According to r²SCAN, the (110) facet of niobium vanadium oxide Nb2VO6 (P42/mnm, tetragonal) (3 O termination above Nb4V2O6, from the bulk band edges) has an ionization potential (IP) of 4.46 eV.
According to r2SCAN with HSE06 band edges, an As dopant on a P site in barium phosphide BaP10 (Cmc21, orthorhombic) (Wyckoff position 4a at (0, 0.19, 0.58), chemical potentials most favourable to the defect) has a defect formation energy of the +1 charge state for EF at the valence band edge of 0.12 eV and a defect formation energy of the 0 charge state for EF at the valence band edge of -0.08 eV.